First-principles data

SevenNet-l3i5 (machine-learned potential) gives La9Ga4 (I4/m) (remark: without LO-TO splitting) a maximum zone-center phonon frequency (no LO-TO splitting) of 133 cm^-1.
PBEsol gives Zn replacing Mg in Li2CaMgCl6 (R3) (1 in 4) an energy of substitution of 2.46 eV.
PBEsol predicts that Ir substituting for Co (next to 4 Al and 4 Co) in Co3Al (Fm-3m) (1 in 24) has an energy of substitution of -0.14 eV.
r²SCAN gives the (10-11) surface of Ga2Al3 (R-3m) (5.0 Å film) a WF of 3.98 eV.
TASK predicts that a two-dimensional crystal of AuGaTe2 (Ibam) (2 layers) has a harmonic average of the effective mass of holes over crystal directions of 0.303 m0.
HISS predicts that BeZnCd2SeTe3 (Cm) has a polycrystalline longitudinal sound velocity of 3.804 km/s, a transverse wave speed cT in a polycrystalline solid of 1.999 km/s and a ΘD (elastic) of 218.4 K.
PBEsol gives La2PtPd (R-3m) a softest optical mode frequency at q = 0 (negative if unstable) of 79.59 cm^-1.
PBEsol gives Nb3Mo4 (R-3) a DOS within ~0.4 eV of EF of 0.606 states/eV per atom, an arithmetic mean of the Voigt and Reuss shear moduli of 95.41 GPa, a polycrystalline Young's modulus (Hill) of 252.6 GPa, a C11 of 358.8 GPa, a C12 of 167.6 GPa and a C13 of 189.8 GPa.
HSE06 predicts that Te replacing Se (next to 4 Rh) in AgRh5Se8 (F-43m) (12.5% Te) has a DOS within ~0.4 eV of EF of 0.367 states/eV per atom.
HSE12s gives the neutral Hf vacancy in HfZrTi2As2 (I4mm) (30-atom cell) a DOS within ~0.4 eV of EF of 0.526 states/eV per atom.
r²SCAN+D3(BJ) gives the neutral In vacancy in InHS (P-1) (24-atom cell, from the pure elements) (remark: doubtful: it includes the strain energy of another functional's geometry) a ΔEf of 3.16 eV.
PBEsol gives Y4N2STe2 (C2/m) a harmonic average of the effective mass of holes over crystal directions of 0.320 m0 and a median energy of optical excitations of 4.435 eV.
HSE06 gives Mo substituting for Al in MoSi2-type Au2Al (I4/mmm) (1 in 9) (remark: doubtful: it includes the strain energy of another functional's geometry) an energy of substitution of 1.89 eV.
HSE06+D3(BJ) gives Hf replacing Nb (site 1 of 2) in niobium diselenide (NbSe2) (P63/mmc) (1 in 12) a DOS within ~0.4 eV of EF of 0.473 states/eV per atom.
HSEsol predicts that a sheet of HfZrVS6 has a computed largest Eg near the Fermi energy of 0.811 eV, a computed ε(lowest unoccupied) − ε(highest occupied) of 0.811 eV and a maximum atom-resolved spin moment of 1.038 Bohr magnetons.
HSE06 predicts that I replacing Se (next to 3 Ag, 1 Bi and 2 Sb) in Ag2BiSbSe4 (Imma) (1 in 16) has a computed largest Eg near the Fermi energy of 0.626 eV and a computed ε(lowest unoccupied) − ε(highest occupied) of 0.000 eV.